Computed values

## ordered CsRb2Au3Sb0.5As1.5 (#6)
N12 results
calculated bandgap energy: 1.2 eV